Simulation summary

Task: estimate the r²SCAN+rVV10 result for a 2D slab of ZnRe2O8 in #164 (2 ML).
Answer: electron affinity (EA) 4.83 eV